Computed values

a Ge vacancy near the interface of pseudomorphic Si0.5Ge0.5 on Si(001), 2.1 Å into the Si0.5Ge0.5 from interface 1, at a site bonded to 4 Si; TASK (remark: one site in one model; a metastable level in HSE06; a nearby site is lower; a lower state of another sort isn't counted; not converged with the cell's size; the same calculation in HSE06 missed its lab check); energy of the 0/-2 transition level relative to the valence-band edge of Si0.5Ge0.5 0.21 eV
initially clean Si(111)-(2×2) adatom–rest-atom surface after adsorption of 1.3 Br atoms per nm², reaction HBr(g) → Br(surface) + 1/2 H2(g), surface unit cell of 1.53 nm²; r2SCAN+rVV10 (remark: this method missed its lab check on metals); mean reaction energy between zero coverage and this coverage -1.90 eV
InAl7N8 (Cm, #8), Re-for-Al substitution, ordered alloy, Wyckoff position 4b, coordinated by 4 N at an average distance of 1.90 Å; DFT-r2SCAN (remark: the spin is unsure); N_unpaired (q = +4) 0.0; N_unpaired (q = +3) 1; N_unpaired (q = +2) 2; N_unpaired (q = +1) 1; N_unpaired (q = 0) 0.0; N_unpaired (q = -1) 5
gas-phase dissociative ionization e⁻ + SeMe(NiPr2) → SeMe⁺ + NiPr2 + 2 e⁻; PBE0-D3(BJ)//ωB97X-D3(BJ) (remark: not checked against measurements); minimum energy thermochemically required for the reaction at 0 K 10.71 eV
cubic Y2O3 (Ia-3), Al on Y's site next to Ge on Y's site, charge 0, spin 1/2, on the Y site with 6 O at a mean 2.28 Å and the Y site with 6 O at a mean 2.28 Å, about C1 symmetry, nucleus: O with 1 Ge at 1.82 Å and 2 Y at 2.25 to 2.32 Å, 1.82 Å from the atom with the most spin; r2SCAN on HSE06 geometries (remark: this charge is never the stable one; in a test radical the isotropic part was over 25% off the all-electron value); a_iso(¹⁷O) -46.3 MHz; electron–nuclear dipolar coupling constant T for ¹⁷O (A∥ = A_iso + 2T) -14.7 MHz
the reaction AlHCl2* → AlCl2* + H* on Co(0001); harmonic transition-state theory on rev-vdW-DF2 (remark: this method missed its lab check on barriers; a bond is so stretched that an adsorbate may be little more than its pieces; no saddle, as the path falls straight to the products); log10 of the forward rate constant in s⁻¹ at 200 °C 12.6; log10 of the forward rate constant in s⁻¹ at 300 °C 12.5; log10 of the forward rate constant in s⁻¹ at 400 °C 12.4
Si vacancy with added 3 H near the interface of HfO2/SiO2 on Si(001), 3.0 Å below the upper SiO2/Si(001) interface (interface 1), in the Si; DFT-r2SCAN (remark: one site in one model; a nearby site is lower; a lower state of another sort isn't counted; not checked against measurements); binding energy of 3 H relative to free atoms (positive = bound), in charge state +1 before and after 9.48 eV; binding energy of 3 H relative to free atoms (positive = bound), in charge state 0 before and after 9.46 eV; binding energy of 3 H relative to free atoms (positive = bound), in charge state -1 before and after 9.09 eV; Eb(3 H), free-atom reference, positive if bound, EF at EV(Si) 9.48 eV; Eb relative to 3 isolated H atoms (Eb > 0 if bound), EF at midgap of Si 9.43 eV
3C-SiC (space group F-43m) doped with 3.0×10²¹ cm⁻³ S occupying 6.25% of the Si sites, neutral dopants in a periodic supercell, lattice constants fixed at the undoped r2SCAN values, 3m site symmetry, without SOC; HSE06 on r2SCAN geometries (remark: not checked against measurements; another form is close in energy, and other methods may prefer it); calculated mean height above the valence band edge of the impurity band in the forbidden gap 1.45 eV; calculated E_bottom(in-gap impurity band) − EV 1.05 eV; calculated maximum energy of the in-gap impurity band (IB), referenced to Ev 1.53 eV; occupancy of the in-gap impurity band 100 %; proportion of the impurity-induced gap states residing on sulfur 24 %; weight on the first coordination shell of S of the impurity band (IB) within the bandgap 39 %
Hf0.5Zr0.5O2 with the antipolar Pbca structure, film constrained in plane to the (101) net of the polar phase, biaxially strained by -1%, own lowest-energy orientation, alloy modeled by one Hf16Zr16O64 SQS; r2SCAN+rVV10; average Bader charge per Hf atom 2.73 e; average Bader charge per Zr atom 2.69 e; average Bader charge per O atom -1.35 e
amorphous Ga-Zn oxide (Ga:Zn = 1:5), Zn atom (bonded to 4 O; to 5 O without the defect; 2.38 Å from the defect) at an O vacancy holding one H (charge -1; as H on metal; the missing O was bonded to 5 Zn; nearest metals Zn at 2.0 Å, Zn at 2.0 Å, Zn at 2.2 Å, Zn at 2.4 Å and Zn at 2.5 Å); HSE06 on r2SCAN geometries (remark: such values missed their lab check; a learned potential made the glass; it may ionize in a larger cell; metals trap two of the electrons, and in HSE06 such forms are almost never as stable as charge +1); ⁶⁷Zn quadrupolar coupling constant C_Q -21.0 MHz
monoclinic gallium oxide, Be-for-Ga substitution neighboring a Be-for-Ga substitution, charge -1, spin 1/2, on the Ga site with 4 O at a mean 1.84 Å and the Ga site with 4 O at a mean 1.84 Å, about Cs symmetry, nucleus: Ga with 6 O at 1.92 to 2.21 Å, 4.41 Å from the atom with the most spin, mean of 2 alike; DFT-HSE06 (remark: the isotropic part lacks core polarization); ⁶⁹Ga principal hyperfine coupling constant (smallest in magnitude) -0.68 MHz; intermediate-magnitude principal value of the ⁶⁹Ga hyperfine tensor -2.19 MHz; ⁶⁹Ga A-tensor eigenvalue of largest magnitude -2.28 MHz
atomic silicon adsorbed as a layer on Rh(100), 1.16 nm² surface supercell; rev-vdW-DF2; work function Φ at 0.9 nm⁻² 5.32 eV; adsorbate Bader charge, averaged over the adlayer, at 0.9 adsorbates/nm² 0.76 e; work function Φ at 2.6 nm⁻² 5.20 eV; adsorbate Bader charge, averaged over the adlayer, at 2.6 adsorbates/nm² 0.75 e; work function Φ at 5.2 nm⁻² 4.89 eV; adsorbate Bader charge, averaged over the adlayer, at 5.2 adsorbates/nm² 0.76 e
reaction NiCp(NO)* → Ni(Cp)* + NO* on Si-terminated NiSi2(111) precovered with 5.2 CH3 per nm², 1.15 nm² surface supercell; optB88-vdW//rev-vdW-DF2 (remark: the same calculation in rev-vdW-DF2 missed its lab check on clean surfaces' barriers); intrinsic activation energy of the surface step, from the adsorbed reactant 0.60 eV; transition-state energy referenced to the vapor-phase reactant -0.62 eV
HfB2 (hafnium diboride) (P6/mmm, #191), AlB2-type; RPBE; lattice parameter along the a axis 3.163 angstrom; c lattice constant 3.513 angstrom [observed: a = 3.141 Å (hexagonal)]
hydroxylated tetragonal SrTiO3(001) surface with SrO termination in reconstructed form, carrying OH that bridge two Sr and lattice OH, after 6.6 HCl per nm² have adsorbed, reaction HCl(g) → HCl(surface, split or whole), surface unit cell of 1.21 nm²; HSE06//r2SCAN+rVV10 (remark: not checked against measurements; a rebuilt layer, which a real surface needn't reach); mean reaction energy between zero coverage and this coverage -1.56 eV; average ΔE of reaction over the coverage range from 5.0 per nm² to the present coverage -1.44 eV
O on the N site of a two-Si-coordinated N dangling bond near the Si2N2O/Si(001) interface, depth in a-Si2N2O = 0.4 Å, relative to interface 1; HISS (remark: one site in one model; a metastable level in HSE06; the same calculation in HSE06 missed its lab check); defect level (+2/+1) above EV of silicon 0.68 eV